Q: What does r2SCAN give for Cs₂CuO₂ (Immm)?
A: The formation energy is -0.9 eV atom⁻¹.

Task: estimate the r2SCAN result for CaZrAsN (R3̄m).
Answer: formation energy -1.4 eV atom⁻¹

Task: estimate the PBE result for MnNiRh3Ga3 (R-3m).
Answer: formation energy -0.5 eV atom⁻¹

Q: What does PBE give for NaVO₃ (Pnma)?
A: The formation energy is -2.3 eV atom⁻¹.
Experimentally, NaVO3 (C2/c) has a formation enthalpy of -1147.7 kJ/mol (298 K).

Task: estimate the r2SCAN result for NiI (P3̄m1).
Answer: formation energy 0.0 eV atom⁻¹

Q: What does r2SCAN+rVV10 give for NiFeO₂(OH) (R3m)?
A: The formation energy is -1.4 eV atom⁻¹.

Q: What does r2SCAN give for Sc₃Rh₃Sn₂ (P6₃/mcm) (no spin)?
A: The formation energy is -0.7 eV atom⁻¹.

Q: What does r2SCAN give for Mg₃N₂ (R3̄c)?
A: The formation energy is -0.9 eV atom⁻¹.
Experimentally, Mg3N2 (cubic, Ia-3) has a formation enthalpy of -461.5 kJ/mol (298 K).

Task: estimate the HSEsol result for CsGaSe₂ (I4̄m2).
Answer: formation energy -1.0 eV atom⁻¹

Task: estimate the r2SCAN+rVV10 result for K2TiBr6 (P21/c).
Answer: formation energy -1.7 eV atom⁻¹
When K2TiBr6 (phase not stated) is measured, the formation enthalpy is -1493 kJ/mol.

Task: estimate the r2SCAN+U result for Li₂TiSiO₅ (P1̄).
Answer: formation energy -3.0 eV atom⁻¹

Task: estimate the r2SCAN result for Na₃VS₄ (I4̄3m).
Answer: formation energy -1.2 eV atom⁻¹

Q: What does r2SCANh give for Ba₂ZnSe₂F₂ (P4̄m2)?
A: The formation energy is -2.7 eV atom⁻¹.

Task: estimate the r2SCAN result for LiLa₂NiO₅ (Cmcm).
Answer: formation energy -2.6 eV atom⁻¹

Q: What does r2SCAN+rVV10 give for AgBiSeCl₂ (Cmcm)?
A: The formation energy is -0.8 eV atom⁻¹.

Q: What does r2SCAN+rVV10 give for Ag₂CdBr₄ (I4̄)?
A: The formation energy is -0.6 eV atom⁻¹.